Computed values

crystal	space group	functional	result
Mo₂N₃	Cm	r2SCAN	interband ε2 at 0.5 eV 6.5; interband ε2 at 0.75 eV 6.4; interband ε2 at 1 eV 7.0; interband ε2 at 1.25 eV 10; interband ε2 at 1.5 eV 12; interband ε2 at 2 eV 15
VPdPt2	P4/mmm	r2SCAN	real part of the dielectric constant at a wavelength of 633 nm 10; absorptive part ε2 of the complex permittivity for 633 nm light 42
Y₆BSe₅	C2/m	r2SCAN	reflectance at a wavelength of 450 nm 19 %; reflectance at a wavelength of 550 nm 23 %; reflectance at a wavelength of 633 nm 27 %; reflectance at a wavelength of 650 nm 28 %
MgRuSi	P4/nmm	r2SCAN	⟨ε2^inter⟩ (800–2500 nm) 16
SnInHf₆	P4/mmm	r2SCAN	G-modulus 56.9 GPa; Young's modulus E 146 GPa; Poisson's ratio ν 0.28; ρ 12.6 g/cm³; hydrostatic bulk modulus 113 GPa; universal anisotropy 1.7
SrMgFeP₂O₈	P1̄	HSE06	calculated energy gap 4.02 eV
Au₂Pt₇La₃	R3̄m	r2SCAN	intraband plasma frequency 2.72 eV; root-mean-square Fermi velocity 3.13 ×10⁵ m/s; figure of merit ρ0λ 23.3 ×10⁻¹⁶ Ω m²; lowest free-carrier plasma energy 2.57 eV; max. plasma freq. 3.01 eV; resistivity–mean free path product along the best axis 18.5 ×10⁻¹⁶ Ω m²
Ti₃Ge	I4/mmm	r2SCAN	G-modulus 67.2 GPa; Young's modulus E 170 GPa; Poisson's ratio ν 0.26; ρ 5.55 g/cm³; hydrostatic bulk modulus 120 GPa; universal anisotropy 1.8